Calculated properties

crystal  symmetry  theory  result
C$_{10}$H$_{16}$CaCuO$_{10}$  #2  r2SCAN+rVV10  elastic constant C$_{44}$ 22.3 GPa; elastic constant C$_{55}$ 7.9 GPa; elastic constant C$_{66}$ 7.2 GPa; elastic constant C$_{14}$ 5.4 GPa; elastic constant C$_{15}$ 3.3 GPa; elastic constant C$_{16}$ 2.9 GPa
TaRhSe4  Pmn21  r2SCAN+rVV10  shortest Ta–Se distance 2.44 angstrom; shortest Rh–Se distance 2.48 angstrom
Sr$_{2}$FeGe$_{2}$O$_{7}$  #18  r2SCAN+U  calculated band-gap energy 1.44 eV
Dy2Cr2C3  C2/m  r2SCAN  average Bader volume per Dy atom 15.7 Å^3; average Bader volume per Cr atom 10.7 Å^3; average Bader volume per C atom 13.7 Å^3
Cs3PO3S  P21/m  HSE06  calculated band-gap energy 5.03 eV
Cs$_{4}$Au$_{3}$  #220  r2SCAN  absorption cross section per unit volume of a small sphere in water from 400 to 700 nm 3.3 μm²/μm³; absorption cross section per unit volume of a small sphere in water from 700 to 1350 nm 17 μm²/μm³
RaSr2S3  P-3m1  r2SCAN+rVV10  electron density-of-states effective mass 1.1 m_0; N$_{c}$ at room temperature 2.8e+19 cm^-3; energy separation to the next conduction band 1.59 eV; m$_{h}$* 1.0 m_0; density of states effective mass of holes 1.4 m_0; N$_{V}$ (300 K) 3.9e+19 cm^-3
Y3O  P6322  r2SCAN  elastic constant C$_{11}$ 124 GPa; elastic constant C$_{12}$ 53.3 GPa; elastic constant C$_{13}$ 31.8 GPa; elastic constant C$_{33}$ 141 GPa; elastic constant C$_{44}$ 38.5 GPa